Formula & Symmetry & Method & Result \\
\hline
Li$_{2}$EuGeSeS$_{3}$ & Cm, No. 8 & r2SCAN & nearest-neighbour Ge–S distance 2.22 Å; nearest-neighbour Ge–Se distance 2.35 Å; nearest-neighbour Li–S distance 2.43 Å; nearest-neighbour Eu–S distance 3.08 Å \\
LaIrSiH & P4/nmm & r2SCAN & nearest-neighbour Ir–Si distance 2.40 Å; nearest-neighbour La–H distance 2.45 Å \\
LiCeNp$_{2}$Se$_{4}$ & P2/m, No. 10 & r2SCAN & nearest-neighbour Li–Se distance 2.90 Å; nearest-neighbour Np–Se distance 2.94 Å; nearest-neighbour Ce–Se distance 2.98 Å \\
Y$_{2}$O$_{2}$S & P6$_{3}$/mmc, No. 194 & r2SCAN & nearest-neighbour Y–O distance 2.26 Å; nearest-neighbour Y–S distance 2.89 Å \\
weberite-type Na$_{2}$MgFeF$_{7}$ & - & r²SCAN+U & nearest-neighbour Mg–F distance 1.92 Å; nearest-neighbour Fe–F distance 1.93 Å; nearest-neighbour Na–F distance 2.21 Å \\
Sc$_{3}$P & Cmcm, No. 63 & r2SCAN & nearest-neighbour Sc–P distance 2.70 Å \\
Y$_{7}$Zn & P4/mmm, No. 123 & r2SCAN & nearest-neighbour Y–Zn distance 3.09 Å; minimum Y–Y interatomic distance 3.51 Å \\
NaPb$_{2}$BiSe$_{4}$ & P2/m, No. 10 & r²SCAN+rVV10 & nearest-neighbour Na–Se distance 2.93 Å; nearest-neighbour Bi–Se distance 2.94 Å; nearest-neighbour Pb–Se distance 3.05 Å \\
K$_{3}$AcPu$_{2}$O$_{9}$ & C2, No. 5 & r²SCAN+U & nearest-neighbour Pu–O distance 1.93 Å; nearest-neighbour Ac–O distance 2.37 Å; nearest-neighbour K–O distance 2.81 Å \\
NpTi$_{2}$O$_{6}$ & C2/m, No. 12 & r²SCAN+U & nearest-neighbour Ti–O distance 1.86 Å; nearest-neighbour Np–O distance 2.24 Å \\
Ni$_{3}$P$_{2}$ & C2/m, No. 12 & r2SCAN & nearest-neighbour Ni–P distance 2.25 Å \\
IrPTe & Pca2$_{1}$, No. 29 & r2SCAN & nearest-neighbour Ir–P distance 2.39 Å; nearest-neighbour P–Te distance 2.52 Å \\
Ca$_{2}$Au$_{4}$Ga$_{3}$Bi & P$\bar{4}$m2, No. 115 & r2SCAN & nearest-neighbour Au–Ga distance 2.46 Å; nearest-neighbour Au–Bi distance 2.86 Å; nearest-neighbour Ca–Ga distance 3.37 Å \\
PdPtZn & Cm, No. 8 & r2SCAN & nearest-neighbour Pt–Zn distance 2.58 Å; nearest-neighbour Pd–Zn distance 2.60 Å \\
Ce$_{2}$RhIr & P2$_{1}$/m, No. 11 & r2SCAN & nearest-neighbour Ce–Rh distance 2.79 Å; nearest-neighbour Ce–Ir distance 2.80 Å \\
Pd8PtAu3 & P-1 & r2SCAN & minimum Pd–Pd interatomic distance 2.74 Å; nearest-neighbour Pd–Pt distance 2.77 Å; nearest-neighbour Pd–Au distance 2.79 Å \\
Y$_{2}$SiO$_{4}$Se & Pbcm, No. 57 & r2SCAN & nearest-neighbour Si–O distance 1.63 Å; nearest-neighbour Y–O distance 2.35 Å; nearest-neighbour Y–Se distance 2.88 Å \\
C$_{14}$H$_{18}$N$_{2}$O$_{4}$S & P$\bar{1}$, No. 2 & r²SCAN+rVV10 & nearest-neighbour H–N distance 1.01 Å; nearest-neighbour C–H distance 1.08 Å; nearest-neighbour C–O distance 1.24 Å; nearest-neighbour C–N distance 1.33 Å; minimum C–C interatomic distance 1.38 Å; nearest-neighbour O–S distance 1.45 Å \\
Sr2SnN & Cmcm & r²SCAN+rVV10 & nearest-neighbour Sr–N distance 2.54 Å; minimum Sn–Sn interatomic distance 3.08 Å \\
V$_{2}$RhPd$_{8}$ & C2/m, No. 12 & r2SCAN & nearest-neighbour V–Pd distance 2.65 Å; nearest-neighbour Rh–Pd distance 2.71 Å \\
AgNi$_{5}$Te$_{8}$ & F$\bar{4}$3m, No. 216 & r2SCAN & nearest-neighbour Ni–Te distance 2.52 Å; nearest-neighbour Ag–Te distance 2.65 Å \\
LaYPdGa & Amm2, No. 38 & r2SCAN & nearest-neighbour Pd–Ga distance 2.66 Å; nearest-neighbour La–Pd distance 2.84 Å; nearest-neighbour Y–Ga distance 3.00 Å \\
Ni$_{3}$AuSn$_{6}$ & R$\bar{3}$m, No. 166 & r2SCAN & nearest-neighbour Ni–Sn distance 2.62 Å; nearest-neighbour Ni–Au distance 2.65 Å \\
Pb$_{2}$Cu$_{3}$O$_{2}$(NO$_{3}$)$_{2}$(SeO$_{3}$)$_{2}$ & Cmc2$_{1}$, No. 36 & r²SCAN+rVV10 & nearest-neighbour N–O distance 1.25 Å; nearest-neighbour Se–O distance 1.70 Å; nearest-neighbour Cu–O distance 1.90 Å; nearest-neighbour Pb–O distance 2.39 Å \\